First-principles data

neutral Lu atom interacting with a neutral Pb atom in vacuum, lowest electronic state found, classical scattering by the repulsive part of the potential, by centre-of-mass energy by scalar-relativistic MP2 (remark: not checked against measurements) => σ_m at 100 eV 5.88 Å², σ_m at 300 eV 3.81 Å²